Computed values

crystal & system & functional & remark & average bulk-based EA of the two surfaces [eV] \\
\hline
a free-standing (-101) film of 8 cation layers cut from monoclinic (P21/c) Hf0.5Zr0.5O2 & Hf and Zr in alternate planes, with 1 × (O replaced by NH) on each face per 35 Å² cell & HSE06 on r2SCAN+rVV10 geometries & not checked against measurements; sensitive to the arrangement of H; the k-mesh can miss a band edge & 1.68 \\
free-standing (100)-cut membrane of rutile-structured TiO2 (P42/mnm) comprising 8 cationic layers & pristine surface & r2SCAN+rVV10 & not checked against measurements; the k-mesh can miss a band edge & 5.50 \\
free-standing Al2O3(010) (θ parent phase, C2/m, thickness of 7 cation layers) & orientation given in the axes of a 11.8 × 2.9 × 5.6 Å cell, both faces clean & one-shot HSE06 on r2SCAN+rVV10 orbitals and geometries & not checked against measurements; it may have no barrier to the lower form; only metastable; the k-mesh can miss a band edge & 2.49 \\
a free-standing (100) film of 4 cation layers cut from polar orthorhombic (Pca21) ZrO2 & polar axis c, with 2 H2O taken up on each face per 26 Å² cell & HSE06 on r2SCAN+rVV10 geometries & not checked against measurements; sensitive to the arrangement of H; the k-mesh can miss a band edge & 1.51 \\
free-standing (100) film of 5 cation layers cut from body-centred tetragonal (P42/mnm) GaN & orientation given in the axes of a 5.5 × 5.5 × 3.2 Å cell, both faces clean & one-shot HSE06 on r2SCAN+rVV10 orbitals and geometries & not checked against measurements; the k-mesh can miss a band edge & 3.33 \\
substrate-free HfO2 film 8 cation layers thick, cut parallel to the (-101) plane of the monoclinic P21/c crystal & H2O uptake: 2 per 35 Å² per face & one-shot HSE06 on r2SCAN+rVV10 orbitals and geometries & not checked against measurements; sensitive to the arrangement of H; the k-mesh can miss a band edge & 1.53 \\
a free-standing (110) film of 12 cation layers cut from zinc blende (F-43m) AlN & indexed on a 4.4 × 4.4 × 4.4 Å cell, bare & r2SCAN+rVV10 & not checked against measurements; the k-mesh can miss a band edge & 2.55 \\
a free-standing (110) film of 4 cation layers cut from rutile (P42/mnm) SnO2 & at +2% biaxial strain, bare & one-shot HSE06 on r2SCAN+rVV10 orbitals and geometries & not checked against measurements; a one-shot gap may be too wide; the k-mesh can miss a band edge & 6.49 \\